Simulation summary

An indium-for-titanium substitution (In_Ti) in MAX-phase Ti2GaN (with 6.25% indium) was studied in HISS (remark: doubtful: the cell isn't fully relaxed), where its D(E) averaged from about 0.4 eV below to about 0.4 eV above EF equals 0.304 states/eV per atom.